Compound, Functional, Nearest surface Cu distance from adsorbate C [Å], Maximum C–C bond distance in the adsorbate [Å], d_max(C-H) within the adsorbate [Å]
CH2CHCC_ads on copper (111), rev-vdW-DF2, 1.98, 1.41, 1.10